Simulation summary

Formula & System & Method & Remark & E_GSF [mJ/m²] \\
\hline
midpoint of the γ-line for 1/6[11-2] slip on (111) in a disordered fcc Cu0.917Al0.083 solid solution & segregation-free & PBEsol on r2SCAN geometries & not checked against measurements & 162 \\